Computed values

crystal; case; functional; remark; result
hydrogenated amorphous carbon (a-C:H) with 36% H (modelled as C96H54); reaction C=C + H2O → C(OH)-CH of one molecule with one C=C bond, at one 1.34 Å bond picked as typical, with the attacked C bonded to 1 H and 2 C, and the double bond's other C to 3 C at angles of 117° and 126° to the bond; rev-vdW-DF2 on r2SCAN+rVV10 geometries; "the same calculation in r2SCAN+rVV10 missed its lab check on reaction energies; the glass is a bond-switching model"; reaction energy ΔE referenced to the isolated molecule and the bare glass, negative if favorable 0.96 eV
gas-phase reaction Al(C2H5)2Cl → Al(C2H5)(CH2)Cl + CH3; -; a collision-limit estimate on ωB97M-V//PBE0-D3(BJ) with Lindemann falloff; not checked against measurements; log10(k_max / s⁻¹) at 300 °C in 100 Pa N2, with k_max an upper bound on the rate constant -12.5
Ge(GeH3)2(OH)-SiH3 + CH3C(O)OOH reaction in water (Ge-Si bond oxidation, cluster model of SiGe); reactants plus 3 explicit H2O, etchant conc. 1 M, multistep oxidative route; LC-ωPBE-D3(BJ)/SMD//B3LYP-D4; "this method missed its lab check; the vibrations don't confirm a saddle"; activation free energy from the separated reactants to the first transition state (Si–O bond formation) at 25 °C 74.9 kJ mol⁻¹
In-Ga-Zn oxide (amorphous, 2:1:2 metal atomic ratio); "Zn atom (bonded to 4 O; 3.13 Å from the defect) at interstitial H (charge -1; as H on metal; nearest metals In at 1.9 Å, In at 2.0 Å, Zn at 3.1 Å, Zn at 3.2 Å and In at 3.3 Å)"; DFT-r2SCAN; "not checked against measurements; a learned potential made the glass; the structure isn't a minimum in HSE06; usually not the lowest form at this charge; without the cell's charged background, about 0.2 eV higher per unit of positive charge; with the core hole its sign may differ"; "initial-state Zn 1s core-level shift (CLS) from the mean Zn binding energy in the defect-free film 0.06 eV; initial-state zinc 1s core-electron binding energy minus that of the same atom without the defect -0.05 eV"
free-standing (011) slab of polar orthorhombic (Pca21) Hf0.5Zr0.5O2 with 8 cation layers; polar axis c, Hf and Zr in alternate planes, in-plane lattice relaxed, with areas as cut, with 1 × (OH⁻ added on the positive face and H⁺ added on the negative face) per 37 Å² cell; HSE06 on r2SCAN+rVV10 geometries; not checked against measurements; "surface energy γ (mean of both faces, relative to the crystal and free H2O at 0 K) 1.0 J m⁻²; E − E_ref (ref.: bulk monoclinic P21/c with isolated H2O at 0 K) 373.0 meV per cation; E_rel of the parent crystal (reference: bulk monoclinic P21/c) 66.5 meV per cation"
amorphous AlOF; reaction AlBr2* + F* → Al vacancy + AlFBr2(g) at a top Al atom (originally bonded to 4 F and 2 O), on a reconstructed surface, cell area 1.39 nm²; r2SCAN+rVV10; "not checked against measurements; a state may be metastable; one site of one small amorphous model"; etch product desorption energy 5.27 eV
Al/Ir-terminated IrAl(110) with adsorbed CHNH2; -; rev-vdW-DF2; -; "shortest interfacial C–Ir bond, adsorbate C to surface Ir 1.97 angstrom; intramolecular C–H bond length of the adsorbed species 1.10 angstrom; intramolecular C–N bond length of the adsorbed species 1.33 angstrom; length of the longest N-H bond within the adsorbed species 1.03 angstrom"
amorphous InGaZnO4; In atom (bonded to 6 O at 2.07 to 2.42 Å), quenched structure 1, no defects; HSE06 on r2SCAN geometries; "such values missed their lab check, which had only other elements; a learned potential made the glass"; ¹¹⁵In quadrupolar coupling constant C_Q 126 MHz
Si(111) surface with each topmost Si atom bonded to one F atom; etch step (*Si)3SiF + H2O(g) → (*Si)3Si(OH) + HF(g) (H2O replacing F), A_cell = 1.15 nm²; HSE06-D3(BJ)//r2SCAN+rVV10 with a ωB97M-V cluster correction; r2SCAN+rVV10 missed its lab check on barriers; "activation energy Ea with respect to the adsorbed reactant state 0.99 eV; transition-state energy minus the sum of the isolated reactant energies 0.78 eV; energy barrier for the back reaction from the adsorbed product complex 0.70 eV; ΔE_overall (maximum of later-state minus earlier-state energy, incl. desorption) 0.99 eV"
TiBr3* decomposition to TiBr2* + Br* on the Si termination of C49-TiSi2(021) in the a < c < b cell setting; -; harmonic transition-state theory on RPBE//rev-vdW-DF2; the surface itself rearranges; "log10 of the forward rate constant in s⁻¹ at 200 °C 11.4; log10 of the forward rate constant in s⁻¹ at 300 °C 11.7; log10 of the forward rate constant in s⁻¹ at 400 °C 11.9"
gaseous TeI4; name: tellurium tetraiodide; B2GP-PLYP-D3(BJ)//ωB97X-D3(BJ); "not checked against measurements; probably a little low, as the bonds to iodine come out too short"; "vertical electron affinity 2.39 eV; vertical electron detachment energy of the anion 3.90 eV"
the gas-phase dissociative electron attachment e⁻ + YH2(NH2) → YH2⁻ + NH2; -; ωB97M-V//ωB97X-D3(BJ); not checked against measurements; thermodynamic threshold (T = 0 K) 3.60 eV
one Cs atom on free-standing pristine monolayer 1T-HfSe2; -; r2SCAN+rVV10; "this method missed its lab check; may not be converged"; "energy at the top of the pass-through barrier, relative to the atom far from the sheet 4.96 eV; saddle-point energy for Cs permeation through the sheet, relative to bulk Cs 5.73 eV"
bare Mo(110) surface; "reaction C7H5O* + H2 → benzaldehyde + H* at a full inhibitor layer of benzaldehyde (bound by benzaldehyde → C7H5O* + ½ H2; 2.0 per nm²), A = 1.54 nm², P = 10 Pa"; transition-state theory on rev-vdW-DF2//r2SCAN+rVV10; "r2SCAN+rVV10 missed its lab check on layers' densities and losses; a barrierless path may exist; the saddle covers only part of the step; the saddle may be that of another motion; the top comes before the co-reactant splits"; "Arrhenius parameter Ea for the rate constant from the adsorbed state at 250 °C 0.24 eV; base-10 logarithm of the unimolecular rate constant from the adsorbed state in s⁻¹ at 250 °C 11.9; log10 of the backward rate constant (s⁻¹) at 250 °C 6.3; log10 of the reactive sticking coefficient at 250 °C -23.1"
monoclinic (P21/c) Hf0.5Zr0.5O2 with Pb on 6.25% of the cation sites and compensating vacancies on 3.12% of the O sites; stress-free, one quasi-random Hf15Zr15Pb2O62 cell; DFT-HSE06; not checked against measurements; computed bandgap (counting any defect levels) 4.0 eV
gas-phase dissociative electron attachment e⁻ + SiH2=NH → SiH2 + NH⁻; parent molecule: silanimine; PBE0-D3(BJ)//ωB97X-D3(BJ); not checked against measurements; thermodynamic threshold (T = 0 K) 4.36 eV
EI fragmentation Ir(PF3)4 + e⁻ → [PF3]⁺ + Ir(PF3)3 + 2e⁻ (gas phase); -; PBE0-D3(BJ)//ωB97X-D3(BJ); not checked against measurements; thermodynamic threshold (T = 0 K) 13.06 eV
the gas-phase dissociative electron attachment e⁻ + WOBr3 → WOBr2⁻ + Br; -; ωB97M-V//ωB97X-D3(BJ); not checked against measurements; thermodynamic threshold (T = 0 K) 0.98 eV
polar orthorhombic ZrO2 (space group 29) with cation-site Sc at 6.25% and compensating O vacancies on 1.56% of the O sublattice; (111)-oriented film at -2% epitaxial strain, biaxial, one Zr30Sc2O63 special quasirandom structure, uniform switching through the t-phase; r2SCAN+rVV10; -; "volume per cation site at the transition state 33.35 Å^3; computed bandgap (at the transition state) 4.2 eV"
alpha-quartz silicon dioxide; C_Si-N_O associate, charge 0, spin 1/2, about C1 symmetry, nucleus: C with 3 O at 1.39 Å and 1 N at 1.43 Å, part of the defect, 1.43 Å from the atom with the most spin; r2SCAN on HSE06 geometries; -; Voronoi atomic spin population ρ -0.011 electrons
free-standing 2H-MoTe2 monolayer with Hf at the Mo site; -; rev-vdW-DF2; such values missed their lab check; "(+1/0) donor level above the valence band -0.20 eV; (+1/0) donor level below the conduction band 1.31 eV; ε(+1/0) − E_vac -5.28 eV; (0/−1) acceptor level above the valence band 0.40 eV; (0/−1) acceptor level below the conduction band 0.71 eV; ε(0/-1) − E_vac -4.68 eV"
gas-phase dissociation SiMe2(NH2)⁻ → SiMe2 + NH2⁻; -; ωB97M-V//ωB97X-D3(BJ); not checked against measurements; 0 K dissociation energy 3.49 eV
reaction Ge(NH2)3(g) → Ge(NH2)2(g) + NH2(g); -; CCSD(T)//ωB97X-D3(BJ); not checked against measurements; bond dissociation energy at 0 K 1.44 eV
pristine GaN (10-10) facet; "surface N atom (bonded to 3 Ga, and to Hf of the adsorbate; level with the adsorbate-free surface's top heavy atom) beside the adsorbed product of the step Hf(NMe2)4 → Hf(NMe2)3* + NMe2*, adsorbed at a surface density of 1.01 × 10¹⁴ per cm²"; PBEsol ΔSCF on r2SCAN+rVV10 geometries; "its lab check passed, but had no case like this; the product may have lower forms"; "N 1s core-level binding energy (CLBE, from the surface's pre-adsorption vacuum level, aligned to one measured peak) 401.75 eV; nitrogen 1s core-electron binding energy shift (ΔCEBE) from the same level in the substrate -0.33 eV"